Task: estimate the r2SCAN+U result for Ni5Zn4Te3O18 (No. 15).
Answer: volume per atom 10.9 Å3/atom

Task: estimate the r²SCAN result for NbRu2Pd (P4/mmm).
Answer: volume per atom 14.7 Å3/atom

Q: What does r²SCAN give for AlCu6Sr (No. 71)?
A: The volume per atom is 16.3 Å3/atom.

Task: estimate the r²SCAN result for La4Al (C2/m).
Answer: volume per atom 32.9 Å3/atom

Q: What does r²SCAN give for PuCeO4 (No. 166)?
A: The volume per atom is 13.2 Å3/atom.

Task: estimate the r2SCAN+rVV10 result for Ba10Sb4O3 (No. 139).
Answer: volume per atom 33.0 Å3/atom

Task: estimate the r²SCAN result for Ca2LaBiO6 (P21/c).
Answer: volume per atom 14.8 Å3/atom

Q: What does r2SCAN+rVV10 give for PuHgI3 (No. 2)?
A: The volume per atom is 46.8 Å3/atom.